According to r2SCAN+rVV10, a Cl atom (bonded to Mo) of intact adsorbed MoO2Cl2 on clean In0.5Ga0.5As(110) slab (coverage 0.69 per nm²) (remark: the alloy is an ordered stand-in) has a bond length Cl-Mo of 2.29 Å and a height above the adsorbate-free surface's top heavy atom of 3.4 Å.